Compound, Space group, Case, Method, Optical reflectivity at a wavelength of 633 nm [%], Negative of the ratio of the real to the imaginary part of the permittivity at 633 nm, L* value, CIELAB red–green component, CIELAB b*, C* (CIE L*C*h)
SrLaFeMoO6, P21, "wavelength: 633, thickness: 10", DFT-r2SCAN, 9, 0.00, 41, -4, -10, 11